Calculated properties

- monoclinic ZrO2 (#14), pair made of C on the O site and C on the O site (C_O–C_O), charge -1, spin 1/2, on the O site with 4 Zr at a mean 2.21 Å and the O site with 3 Zr at a mean 2.09 Å, about C1 symmetry, nucleus: Zr with 5 O at 2.04 to 2.51 Å and 2 C at 2.14 to 2.18 Å, 2.18 Å from the atom with the most spin: DD-PBE0 on HSE06 geometries (remark: not checked against measurements; this charge is never the stable one) e²qQ/h (⁹¹Zr) -60.6 MHz